formula & space group & theory & net magnetic moment μ [μ_B/atom] \\
\hline
Cs2RbHf3Ge3SbO16 & Pc & r²SCANh & 0.00 \\